Calculated properties

crystal & symmetry & case & theory & result \\
\hline
ordered LiBeAs0.5P0.5 & P4/nmm & temperature: 300 & Boltzmann equation in PET-MAD, on a structure that the potential relaxed and DFT didn't & ratio of coherences' conductivity κC to total lattice thermal conductivity at room temperature (Boltzmann equation, machine-learned force field) 4 %; τ_4ph⁻¹/τ_tot⁻¹ for heat-carrying phonons at room temperature (machine-learned potential, Boltzmann equation) 10 %; phonon mean free path at 50% cumulative lattice thermal conductivity at room temperature (BTE, machine-learning potential) 13.9 nm \\
KSrBiO3 & P-3 & temperature: 300 & Boltzmann equation in PET-MAD, on a structure that the potential relaxed and DFT didn't & ratio of coherences' conductivity κC to total lattice thermal conductivity at room temperature (Boltzmann equation, machine-learned force field) 26 %; τ_4ph⁻¹/τ_tot⁻¹ for heat-carrying phonons at room temperature (machine-learned potential, Boltzmann equation) 17 %; phonon mean free path at 50% cumulative lattice thermal conductivity at room temperature (BTE, machine-learning potential) 6.2 nm \\
B2GaO12P3 & C2 & temperature: 300 & Boltzmann equation in PET-MAD, on a structure that the potential relaxed and DFT didn't & ratio of coherences' conductivity κC to total lattice thermal conductivity at room temperature (Boltzmann equation, machine-learned force field) 3 %; τ_4ph⁻¹/τ_tot⁻¹ for heat-carrying phonons at room temperature (machine-learned potential, Boltzmann equation) 13 %; phonon mean free path at 50% cumulative lattice thermal conductivity at room temperature (BTE, machine-learning potential) 34.0 nm \\
AcAgPo2 & P21/c & temperature: 300 & Boltzmann equation in PET-MAD, on a structure that the potential relaxed and DFT didn't & ratio of coherences' conductivity κC to total lattice thermal conductivity at room temperature (Boltzmann equation, machine-learned force field) 24 %; τ_4ph⁻¹/τ_tot⁻¹ for heat-carrying phonons at room temperature (machine-learned potential, Boltzmann equation) 13 %; phonon mean free path at 50% cumulative lattice thermal conductivity at room temperature (BTE, machine-learning potential) 12.8 nm; 300 K lattice thermal conductivity (LTC) along a from the Peierls–Boltzmann equation using a machine-learned potential 0.46 W/m·K; lattice thermal conductivity κb at room temperature from BTE calculations with an ML potential 0.70 W/m·K; c-axis lattice thermal conductivity at room temperature from the Boltzmann transport equation with a machine-learned potential 0.52 W/m·K \\
PdPt2S6 & P-31m & temperature: 300 & Boltzmann equation in PET-MAD, on a structure that the potential relaxed and DFT didn't & ratio of coherences' conductivity κC to total lattice thermal conductivity at room temperature (Boltzmann equation, machine-learned force field) 0.0 %; τ_4ph⁻¹/τ_tot⁻¹ for heat-carrying phonons at room temperature (machine-learned potential, Boltzmann equation) 6 %; phonon mean free path at 50% cumulative lattice thermal conductivity at room temperature (BTE, machine-learning potential) 233.0 nm \\
PbGa2S4 & Cccm & temperature: 300 & Boltzmann equation in PET-MAD, on a structure that the potential relaxed and DFT didn't & ratio of coherences' conductivity κC to total lattice thermal conductivity at room temperature (Boltzmann equation, machine-learned force field) 18 %; τ_4ph⁻¹/τ_tot⁻¹ for heat-carrying phonons at room temperature (machine-learned potential, Boltzmann equation) 18 %; phonon mean free path at 50% cumulative lattice thermal conductivity at room temperature (BTE, machine-learning potential) 3.9 nm \\
AlBa2BiO6 & Fm-3m & temperature: 300 & Boltzmann equation in PET-MAD, on a structure that the potential relaxed and DFT didn't & ratio of coherences' conductivity κC to total lattice thermal conductivity at room temperature (Boltzmann equation, machine-learned force field) 8 %; τ_4ph⁻¹/τ_tot⁻¹ for heat-carrying phonons at room temperature (machine-learned potential, Boltzmann equation) 6 %; phonon mean free path at 50% cumulative lattice thermal conductivity at room temperature (BTE, machine-learning potential) 19.6 nm \\
Cu2Se8Sn3Tl2 & C2/m & temperature: 300 & Boltzmann equation in PET-MAD, on a structure that the potential relaxed and DFT didn't & ratio of coherences' conductivity κC to total lattice thermal conductivity at room temperature (Boltzmann equation, machine-learned force field) 26 %; τ_4ph⁻¹/τ_tot⁻¹ for heat-carrying phonons at room temperature (machine-learned potential, Boltzmann equation) 13 %; phonon mean free path at 50% cumulative lattice thermal conductivity at room temperature (BTE, machine-learning potential) 4.5 nm \\
BaNiCo2O6 & P-31m & temperature: 300 & Boltzmann equation in PET-MAD, on a structure that the potential relaxed and DFT didn't & ratio of coherences' conductivity κC to total lattice thermal conductivity at room temperature (Boltzmann equation, machine-learned force field) 2 %; τ_4ph⁻¹/τ_tot⁻¹ for heat-carrying phonons at room temperature (machine-learned potential, Boltzmann equation) 5 %; phonon mean free path at 50% cumulative lattice thermal conductivity at room temperature (BTE, machine-learning potential) 26.2 nm \\
BaF4N2Th2 & I4/mmm & temperature: 300 & Boltzmann equation in PET-MAD, on a structure that the potential relaxed and DFT didn't & ratio of coherences' conductivity κC to total lattice thermal conductivity at room temperature (Boltzmann equation, machine-learned force field) 7 %; τ_4ph⁻¹/τ_tot⁻¹ for heat-carrying phonons at room temperature (machine-learned potential, Boltzmann equation) 7 %; phonon mean free path at 50% cumulative lattice thermal conductivity at room temperature (BTE, machine-learning potential) 8.5 nm \\
As2Be2Te & P2221 & temperature: 300, grain: 50 & Boltzmann equation in PET-MAD, on a structure that the potential relaxed and DFT didn't & ratio of coherences' conductivity κC to total lattice thermal conductivity at room temperature (Boltzmann equation, machine-learned force field) 0.0 %; τ_4ph⁻¹/τ_tot⁻¹ for heat-carrying phonons at room temperature (machine-learned potential, Boltzmann equation) 5 %; phonon mean free path at 50% cumulative lattice thermal conductivity at room temperature (BTE, machine-learning potential) 200.1 nm; mean LTC in 50 nm grains at room temperature from Boltzmann transport calculations using a machine-learned force field 5.62 W/m·K \\
PRuSe & P21/c & temperature: 300 & Boltzmann equation in PET-MAD, on a structure that the potential relaxed and DFT didn't & ratio of coherences' conductivity κC to total lattice thermal conductivity at room temperature (Boltzmann equation, machine-learned force field) 1 %; τ_4ph⁻¹/τ_tot⁻¹ for heat-carrying phonons at room temperature (machine-learned potential, Boltzmann equation) 3 %; phonon mean free path at 50% cumulative lattice thermal conductivity at room temperature (BTE, machine-learning potential) 86.1 nm \\